Crystal  Symmetry  System  Method  Remark  ΔE above r2SCAN's most stable configuration (I with 12 nearest-neighbour Ni, host Ni and Si off their lattice sites), no ZPE [eV]
trinickel silicide  Pm-3m  interstitial I atom, another low site, I takes a site of Si and pushes that atom out, I next to 12 Ni, host Si/Ni displaced off the lattice sites, 0.02 Å from the nearest ideal Si site  RPBE on rescaled r2SCAN geometries  not checked against measurements; the lowest interstitial has a host atom off its site, which may take a high barrier to reach; the whole cell distorts with the interstitial, so it may depend much on the cell's size; the small cell strains the interstitial, raising its energy  0.07